Simulation summary

NiAgCu2 in R3m, (11-20) surface, 3.9 Å film by DFT-r2SCAN -> nearest-neighbor distance averaged over all atoms 2.447 Å, separation of the film's two opposite outermost atomic planes 2.965 Å, minimum interatomic distance 2.227 Å
BiTeSe4 in P2/m by optB86b-vdW -> DOS within ~0.2 eV of EF 0.512 states/eV per atom
PbTiO₃ in P2₁/m, neutral O-site vacancy (2-fold site), 30-atom cell, from the pure elements by DFT-HSE06 -> E_f 4.53 eV
LiC2HO2 in P-1, (010) surface, 9.4 Å film by vdW-DF-C09 -> valence band maximum below the vacuum level 6.21 eV